{"compound": "manganese monoboride (MnB)", "space_group": "Cmcm", "system": "+0.8% biaxial strain parallel to (010)", "method": "PBEsol", "longest Mn bond length in the first coordination shell [Å]": 2.163, "relative change in the (010) interplanar spacing [%]": -0.461}
{"compound": "η-AuSn4", "space_group": "Ccce", "system": "input structure: Ccce (No. 68)", "method": "TM", "formation energy from the elements [eV atom⁻¹]": -0.16, "expt.": "AuSn4 (η, Aea2): formation enthalpy = -38.7 kJ/mol (273 K)"}
{"compound": "intermetallic Nb8Re", "space_group": "I4/mmm", "method": "HSE12s", "electronic DOS in a window of about ±0.2 eV centered on the Fermi energy [states/eV per atom]": 0.974}
{"compound": "CaNiPt3S5O3", "space_group": "Cm", "method": "PBEsol", "remark": "not the ground state", "maximum atom-resolved spin moment [μB]": 0.000}